Calculated properties

Task: estimate the SevenNet-l3i5 (machine-learned potential) result for Sn2CuAuNi4 (space group Amm2).
Answer: formation energy from the elements -0.12 eV/atom